fluorinated monoclinic HfO2(001) with 7.6 × 10¹⁴ bridging F atoms/cm², surface Hf atom (bonded to 4 O and 2 F, and to C of the adsorbate; 1.0 Å below the adsorbate-free surface's top heavy atom) beside intact adsorbed Ru(EtCp)2, coverage 0.95 per nm²; r2SCAN on r2SCAN+rVV10 geometries (remark: one of several forms of this termination; the surface is metastable, as it has a lower form; less sure, as electrons probably drifted into a level that the hole pulls down); q_Bader(Hf) with the core hole (hole charge included): 2.74 e
diamond(100)-2×1, clean, symmetric-dimer model, Hf atom (in C8H23HfN4; bonded to 4 N, and to C of the surface) of reacted Hf(NMe2)4 (split into C8H23HfN4 (on C) and H (on C)), coverage 0.99 per nm²; r2SCAN on r2SCAN+rVV10 geometries (remark: other products may be lower); Hf Bader charge (ground state): 2.32 e; q_Bader(Hf) with the core hole (hole charge included): 2.27 e; increase in the adsorbate's Bader electron population with the core hole (an overestimate of the charge transfer): 0.36
wurtzite AlN (P63mc), Hf on Al's site next to a vacancy of N, charge -2, atom: Hf with 4 N at 2.13 to 2.94 Å and 3 Al at 2.70 to 2.76 Å, part of the defect; r2SCAN (remark: the vacancy's electrons may be shared out unevenly); net Bader charge on Hf in the ground state: 1.17 e
bare β-Ga2O3(010), Hf atom (bonded to 4 Cl, and to 2 O of the surface) of intact adsorbed HfCl4, coverage 0.73 per nm²; r2SCAN on r2SCAN+rVV10 geometries (remark: the surface is metastable, as it has a lower form; at best metastable, as a reacted form is lower; a bond of the surface opens); Hf Bader charge (ground state): 2.46 e; q_Bader(Hf) with the core hole (hole charge included): 2.49 e; increase in the adsorbate's Bader electron population with the core hole (an overestimate of the charge transfer): 0.40